When Cr substituting for Hf (Cr<sub>Hf</sub>) in ordered Hf<sub>0.5</sub>Zr<sub>0.5</sub>O<sub>2</sub> in Pc (polar orthorhombic phase, Hf and Zr in alternate (001) planes, charge 0, spin 1, about C1 symmetry, nucleus: O with 1 Cr at 2.12 Å, 2 Zr at 2.14 to 2.34 Å and 1 Hf at 2.25 Å, 2.12 Å from the atom with the most spin) is calculated with r2SCAN on HSE06 geometries (remark: in a test radical the isotropic part was over 25% off the all-electron value), the isotropic ¹⁷O hyperfine coupling a is -0.03 MHz and the axial ¹⁷O hyperfine coupling b (A∥ = a + 2b) is 1.04 MHz.
We ran transition-state theory on r2SCAN+rVV10 on a single Zn atom adsorbed on Ru(0001) (remark: this method missed its lab check on barriers; the program warned about an electronic state; only a scale, as the barrier is under 3 kT) and found that its rate per path of hopping in the easiest direction (250 °C) is 2e+11 s⁻¹ and its rate per path of hopping in the easiest direction (400 °C) is 3.3e+11 s⁻¹.
We ran DFT-r2SCAN on Si substituting for Ga complexed with Mn substituting for Ga (Si<sub>Ga</sub>–Mn<sub>Ga</sub>) in hexagonal GaN (ground-state configuration in each charge state) (remark: the pair may not be bound; its two charges lie on unlike sites or axes; not checked against measurements) and found that its transition level above valence band (+2/+1) is 0.39 eV, its pressure coefficient of the transition level's height above the valence band (+2/+1) is 4 meV/GPa and its pressure coefficient of the transition level's depth below the conduction band (+2/+1) is 32 meV/GPa.
We ran DFT-r2SCAN on an Mo atom inserted into amorphous Y<sub>2</sub>O<sub>3</sub> (charge state +3, ground-state site in each structural model, averaged over models) (remark: a learned potential made the glass) and found that its Bader charge of Mo is 1.81 e and its net spin moment is 3 μB.
We ran G0W0@ωB97X-D3(BJ)//ωB97X-D3(BJ) on gaseous TaF4(NCO) (name: tetrafluoro(isocyanato)tantalum) (remark: not checked against measurements) and found that its binding energy of occupied level 1 (counted from the highest, with levels of like energy grouped) is 12.6 eV, its binding energy of occupied level 2 (counted from the highest, with levels of like energy grouped) is 14.8 eV, its binding energy of occupied level 3 (counted from the highest, with levels of like energy grouped) is 15.2 eV, its binding energy of occupied level 4 (counted from the highest, with levels of like energy grouped) is 15.5 eV, its binding energy of occupied level 5 (counted from the highest, with levels of like energy grouped) is 16.1 eV and its binding energy of occupied level 6 (counted from the highest, with levels of like energy grouped) is 16.8 eV.
We ran G0W0@ωB97X-D3(BJ)//ωB97X-D3(BJ) on gaseous SnCl2(NH3) (name: amminedichlorotin) and found that its binding energy of occupied level 1 (counted from the highest, with levels of like energy grouped) is 9.3 eV.
When gaseous SnF4(SMe2) (name: (dimethyl sulfide)tetrafluorotin) is calculated with binary-encounter-Bethe (BEB) theory on G0W0 levels//ωB97X-D3(BJ) (remark: not checked against measurements), the electron-impact ionization rate coefficient (Maxwellian electrons, kT = 2 eV) is 1.1e-16 m³/s, the electron-impact ionization rate coefficient (Maxwellian electrons, kT = 3 eV) is 1.4e-15 m³/s, the electron-impact ionization rate coefficient (Maxwellian electrons, kT = 5 eV) is 1.3e-14 m³/s and the electron-impact ionization rate coefficient (Maxwellian electrons, kT = 10 eV) is 8.8e-14 m³/s.
When the ligand transfer F* + Si(CH3)4 → CH3* + SiF(CH3)3, which hands CH3 to a top Pb atom (originally bonded to 7 F) on (111) surface of β-PbF<sub>2</sub> (surface unit cell of 1.35 nm²) is calculated with HSE06-D3(BJ)//r2SCAN+rVV10 (remark: r2SCAN+rVV10 missed its lab check on barriers; a lower path may exist; a surface atom is also pulled from its site; may include a rearrangement of the surface), the reverse barrier (from the adsorbed products) is 1.25 eV.
We ran RPBE//rev-vdW-DF2 on SiH<sub>2</sub>I<sub>2</sub>* on Si-terminated C54-TiSi<sub>2</sub>(111) precovered by Br* at 8.8 nm⁻² (1.36 nm² surface supercell) (remark: the same calculation in rev-vdW-DF2 missed its lab check on clean surfaces; the surface itself rearranges; the layer rearranges into a lower form than its reference; a pose with a barely broken bond is lower; an adsorbed state may be short-lived; it may split as it lands; the layer has a lower arrangement that the search missed; the search may have missed a lower arrangement of the layer; may include a further rebuilding of the surface; the layer is metastable; it binds differently on the clean surface) and found that its change in adsorption energy from the clean surface (positive if weaker) is -0.13 eV.
When the removal of one surface atom as Co(g) on 16.4 Br atoms nm⁻² on initially bare CoSi<sub>2</sub>(111) ending in a Si-Co-Si trilayer (surface unit cell of 1.10 nm²) is calculated with rev-vdW-DF2//r2SCAN+rVV10 (remark: not checked against measurements; a rebuilt layer, which a real surface needn't reach; an upper bound; r2SCAN+rVV10's magnetism here may be an artefact), the removal energy (at the easiest site found, with any ligands taken from the surface) is 5.94 eV.
When the gas-phase reaction WOCl<sub>3</sub>F + HCl → WOCl<sub>4</sub> + HF is calculated with ωB97X-D3(BJ), the reaction entropy at 298 K and 1 bar is -13.9 J/(mol K) and the zero-point contribution to the reaction enthalpy is 4.0 kJ/mol.
We ran PBEsol ΔSCF on r2SCAN+rVV10 geometries on a Si atom (in SiH2; bonded to 2 H, and to 2 O of the surface) of reacted SiH2Cl2 (split into SiH2 (on O) and 2 × Cl (on Ga)) on clean (010) surface of β-Ga<sub>2</sub>O<sub>3</sub> (surface concentration Γ = 0.73 nm⁻²) (remark: not checked against measurements; the surface is metastable, as it has a lower form; other products may be lower) and found that its core-level Si 2p3/2 binding-energy shift (relative to Si bonded to 2 H and 2 Cl in gaseous SiH2Cl2) is -0.97 eV.